Computed values

* orthorhombic Zr2Ti4VN7 (Imm2), substitutional C impurity at the N site (site 2 of 7), 14.3% C doping: DFT (LDA) density of states within about 0.4 eV of the Fermi energy 0.448 states/eV per atom
* Y2RuCoSi2 (P-4m2), neutral H interstitial, 24-atom cell: DFT-r2SCAN density of states within about 0.4 eV of the Fermi energy 0.486 states/eV per atom
* hexagonal Cs2Mo3As3 (P-6m2): BEEF-vdW density of states within about 0.4 eV of the Fermi energy 0.564 states/eV per atom
* Rh5SiGe2 (Pmc21): DFT-HSE06 density of states within about 0.4 eV of the Fermi energy 0.369 states/eV per atom, ΔE_mix vs. Pbam Rh5Si3 and Pbam Rh5Ge3 13.30 meV atom⁻¹
* CaMg2Rh (Cmcm), neutral Mg vacancy, 32-atom cell: optB88-vdW density of states within about 0.4 eV of the Fermi energy 0.476 states/eV per atom
* L12 Pt3Ag, substitutional Fe impurity at the Pt site, substitution level 1/24: DFT-PBEsol density of states within about 0.4 eV of the Fermi energy 0.864 states/eV per atom, spin polarization ratio near the Fermi energy -1.66 %, net spin magnetic moment per cell 3.893 Bohr magnetons, largest on-site spin moment 3.188 Bohr magnetons
* monoclinic HfNbCuSi2 (C2/m), substitutional Zr impurity at the Nb site, substitution level 1/6: DFT-PBEsol density of states within about 0.4 eV of the Fermi energy 0.309 states/eV per atom
* monoclinic Hf3Zr2CN4 (C2/m), neutral N interstitial, 30-atom host supercell: MS0 density of states within about 0.4 eV of the Fermi energy 0.280 states/eV per atom
* WVS3Se (P3m1), neutral Se interstitial, 36-atom cell: GAM density of states within about 0.4 eV of the Fermi energy 0.298 states/eV per atom, spin polarization ratio near the Fermi energy -29.25 %, net spin magnetic moment per cell 5.117 Bohr magnetons, largest on-site spin moment 0.873 Bohr magnetons
* tetragonal SrLaTi2O6 (I-42m): AM05 density of states within about 0.4 eV of the Fermi energy 0.283 states/eV per atom
* Zr3Ti3GaBi2 (P-62m): DFT (LDA) density of states within about 0.4 eV of the Fermi energy 0.607 states/eV per atom
* Ca2Ta25C27 (Immm), close pair: DFT-r2SCAN density of states within about 0.4 eV of the Fermi energy 0.283 states/eV per atom
* gamma-TiAl (P4/mmm), La substituting for Ti, 1 in 16: DFT-HSE06 density of states within about 0.4 eV of the Fermi energy 0.607 states/eV per atom
* orthorhombic TiMo3S6Se2 (Pmm2), neutral S-on-Se antisite defect, 24-atom host supercell: DFT (LDA) density of states within about 0.4 eV of the Fermi energy 0.354 states/eV per atom
* tetragonal SnSTe (I4_1md), neutral S-on-Sn antisite defect, 24-atom host supercell: DFT-PBEsol (remark: doubtful: this method may have relaxed the cell to another structure than the given one) density of states within about 0.4 eV of the Fermi energy 0.366 states/eV per atom
* trigonal MgCuAs (P3m1): DFT-HSE06 (remark: doubtful: the average over energy may be far from the value at the Fermi level itself, and can even change the other way) density of states within about 0.4 eV of the Fermi energy 0.086 states/eV per atom
* CsCl-type RhIn, substitutional Bi impurity at the In site, substitution level 1/16: DFT-PBEsol density of states within about 0.4 eV of the Fermi energy 0.584 states/eV per atom
* BaZnGa (P63/mmc), Ca substituting for Ba, 1 in 8: DFT-r2SCAN density of states within about 0.4 eV of the Fermi energy 0.766 states/eV per atom
* trigonal Ru2Co7Cu7 (P3m1), substitutional Ir impurity at the Co site (site 5 of 7), 14.3% Ir doping: DFT-r2SCAN density of states within about 0.4 eV of the Fermi energy 0.674 states/eV per atom, spin polarization ratio near the Fermi energy -29.76 %, net spin magnetic moment per cell 10.73 Bohr magnetons, largest on-site spin moment 1.981 Bohr magnetons
* ScPdSi (P31m), Ta substituting for Sc, 1 in 9: r²SCAN+SOC density of states within about 0.4 eV of the Fermi energy 0.483 states/eV per atom
* trigonal Ba3ScSn2O9 (P-3m1), substitutional Ti impurity at the Sn site, substitution level 1/6: DFT-PBEsol density of states within about 0.4 eV of the Fermi energy 0.608 states/eV per atom, spin polarization ratio near the Fermi energy -6.32 %, net spin magnetic moment per cell 0.784 Bohr magnetons, largest on-site spin moment 0.046 Bohr magnetons
* tetragonal Hf3Ge2 (P4/mbm), substitutional Mo impurity at the Ge site, substitution level 1/12: DFT-r2SCAN density of states within about 0.4 eV of the Fermi energy 0.592 states/eV per atom
* rhombohedral Mg4Pd3 (R-3): DFT-PBEsol (remark: doubtful) density of states within about 0.4 eV of the Fermi energy 0.388 states/eV per atom
* tetragonal FeIr3 (P4/mmm), substitutional W impurity at the Fe site, substitution level 1/8: vdW-DF density of states within about 0.4 eV of the Fermi energy 0.985 states/eV per atom, spin polarization ratio near the Fermi energy 2.02 %, net spin magnetic moment per cell 2.645 Bohr magnetons, largest on-site spin moment 2.560 Bohr magnetons